Calculated properties

Calculations on Ag5NiSn2 intermetallic (Pmm2) with PW91 yield an E_f of 0.1 eV/atom.